Computed values

crystal	symmetry	case	functional	theoretical band gap [eV]
LaYBC₂	I4mm	(100) face, slab thickness = 7.5 Å	HSE06	0.1